Calculated properties

Crystal & Space group & Case & Functional & Result & observed \\
\hline
Hf3Ge2 & P4/mbm, #127 & under 10 GPa pressure & HSE06 hybrid DFT & density of states N(E) averaged over approximately EF ± 0.2 eV 0.483 states/eV per atom & - \\
Mg3TiRh4 & P4/mmm & - & r2SCAN meta-GGA & lattice parameter a 4.335 Å; c-axis lattice parameter 6.208 Å; density 7.577 g/cc; average nearest-neighbour interatomic distance 2.654 Å; smallest first-neighbour distance of magnesium 2.642 Å; distance from magnesium to the furthest atom in its first coordination sphere 2.691 Å & - \\
Mn2PtPdNi2 & P4/mmm & at 6 GPa & DFT-LDA & density of states N(E) averaged over approximately EF ± 0.2 eV 1.398 states/eV per atom; spin polarization around the Fermi energy 18.19 %; largest single-site spin moment (m_max) 2.969 Bohr magnetons; MAE (positive for easy axis) 0.272 meV per atom; magneto-crystalline anisotropy energy (MAE) per volume (positive values favour an easy axis) 3.641 MJ/m³; orbital contribution to the magnetic moment of the most magnetic element 0.016 Bohr magnetons & - \\
roquesite (CuInS2) & - & under 6 GPa pressure & HSE06 hybrid DFT & calculated lowest direct band-gap energy E_dir 1.504 eV & CuInS2 (chalcopyrite, I-42d) at ambient pressure: band gap = 1.54 eV \\
Ti4Ru2NiAl9 & P4mm, #99 & - & BEEF-vdW & E_form -0.4 eV/atom & - \\
LiBiO2 & P4/nmm & - & HSE06+D3 & calculated lowest direct band-gap energy E_dir 1.722 eV; median of the optical transition energies 5.794 eV & - \\
Ti2ZnN & P63/mmc & +2% biaxial strain in the (0001) plane & r2SCAN+rVV10 & density of states N(E) averaged over approximately EF ± 0.2 eV 0.433 states/eV per atom & - \\
ordered In0.25Ga0.75S & R3m, #160 & under 4 GPa pressure & MS0 & effective mass of electrons 0.51 m_e & - \\
Nb16CuPt & Cmmm, #65 & (010) in-plane biaxial strain of +1.6% & HISS+SOC & calculated energy band gap 0.0 eV & - \\
CdTaNi2 & P4/mmm, #123 & - & HSE06 hybrid DFT & density of states N(E) averaged over approximately EF ± 0.2 eV 0.263 states/eV per atom; Fermi-surface average of vF 7.076 10⁵ m/s; GH 64.58 GPa; Hill Young's modulus EH 168.4 GPa; C11 244.8 GPa; C12 136.7 GPa & - \\
SrMgAg2In2 & P-3m1, #164 & (0001) in-plane biaxial strain of +0.5% & GGA-PBEsol & density of states N(E) averaged over approximately EF ± 0.2 eV 0.432 states/eV per atom; total energy per atom referenced to zero strain 0.476 meV per atom; average in-plane stress (tensile positive) 0.682 GPa & - \\
Os3Si & Fm-3m, #225 & - & TM & density of states N(E) averaged over approximately EF ± 0.2 eV 1.339 states/eV per atom; Fermi-surface average of vF 2.788 10⁵ m/s & - \\